First-principles data

r2SCAN run on AlAs [F-43m], [211] tensile deformation with full transverse and shear relaxation finished: volumetric strain at a tensile strain of 1% = 0.5 %, volumetric strain at a tensile strain of 2.5% = 1.3 %, volumetric strain at a tensile strain of 5% = 2.7 %, volumetric strain at a tensile strain of 7.5% = 4.0 %, volumetric strain at a tensile strain of 10% = 5.5 %, volumetric strain at a tensile strain of 12.5% = 7.0 %